Calculated properties

Nb2Ru (I4/mmm) / PET-OMAD-S (machine-learned potential) / elastic constant C44: 62.93 GPa / Poisson's ratio from the Hill-averaged bulk and shear moduli: 0.375 / longitudinal wave speed c_L in a polycrystal: 5.355 km s⁻¹ / isotropic aggregate V_S: 2.394 km s⁻¹ / elastic-constant Debye temperature T_D: 317.7 K
MgRhNi2C (P4/mmm) / PET-OMat-S (machine-learned potential) / elastic constant C44: 52.46 GPa / Poisson's ratio from the Hill-averaged bulk and shear moduli: 0.330 / longitudinal wave speed c_L in a polycrystal: 6.163 km s⁻¹ / isotropic aggregate V_S: 3.102 km s⁻¹ / elastic-constant Debye temperature T_D: 454.2 K